PBEsol on r2SCAN+rVV10 geometries gives the 4-cation-layer unsupported (101) slab of anatase TiO2 (space group I41/amd) (2×1 lateral supercell (A = 39 Å²), top and bottom surfaces each carrying 2 H2O) (remark: not checked against measurements; these methods wrongly put other TiO2 phases below rutile) an excess energy over bulk rutile (space group P42/mnm) and isolated H2O at 0 K of -86.7 meV per cation and an energy of the parent bulk crystal relative to bulk rutile (P42/mnm) of -63.4 meV per cation.